Within DFT (LDA), polar orthorhombic (Pca21) Hf0.5Zr0.5O2 with Al on 6.25% of the cation sites and compensating vacancies on 1.56% of the O sites ((111) film at -1% biaxial strain, one quasi-random Hf15Zr15Al2O63 cell) (remark: not checked against measurements) is found to have a lattice constant a of 5.157 Å, a unit-cell parameter b of 4.971 Å and a unit-cell parameter c of 4.980 Å.